According to DFT (r2SCAN), ordered InP0.25Sb0.75 (#160) (under uniaxial strain of -2.25% in the [0001] direction, other dimensions fixed) has a theoretical bandgap of 0.00 eV.
According to revTPSS, MoPdNi2Ge2 (P4mm) (+3.6% shear strain between [110] and [001]) has a theoretical bandgap of 0.00 eV.
At the rev-vdW-DF2 level, α-CO (P213) shows a theoretical bandgap of 5.82 eV.
According to PBEsol+DMFT, Mg4Rh2PtAu (R-3m) has a theoretical bandgap of 0.00 eV.
At the DFT-PBEsol level, Rb2SrCaAsP (Pm) (+1.5% uniaxial strain along [100]) shows a theoretical bandgap of 1.17 eV.
According to hybrid DFT (HSE06), As2CuLaNaNi (#187) has a theoretical bandgap of 0.00 eV.
At the rSCAN level, Hf2ZrGeO8 (Cmmm) shows a theoretical bandgap of 3.00 eV.
At the rev-vdW-DF2 level, C4H6Cl10Sn4 (#2) shows a theoretical bandgap of 2.89 eV.